DFT results

silicon interstitial close to the SiO₂/Si₃N₄ interface, 2.4 Å inside amorphous Si₃N₄ from interface 1, 2×N + 1×O + 1×Si bonding in charge state +2, 2×N + 1×Si in charge state -2 by TASK (remark: one site in one model; shallow levels aren't counted; includes a wider rearrangement of the stack; the defect moves or rebonds away from this site; its depth differs with its charge) -> equilibrium trap charge state with E_F at E_v of a-Si₃N₄ 2 e, charge state of lowest formation energy at the conduction band minimum of amorphous Si₃N₄ -2 e